First-principles data

We ran GGA-PBEsol on orthorhombic TaSi5Ge6 (space group C222, #21) and found that its cell volume per atom is 22.2 Å³ per atom.

We ran GGA-PBEsol on Ti4Pt2Si3Ge (space group Amm2) and found that its cell volume per atom is 14.7 Å³ per atom.

We ran PET-OMat-S (machine-learned potential) on Y3Ru2Al (space group P4/mmm) and found that its cell volume per atom is 21.1 Å³ per atom.

We ran optB88-vdW on orthorhombic Pd3Ag2Pb (space group Cmmm, #65) and found that its cell volume per atom is 17.8 Å³ per atom.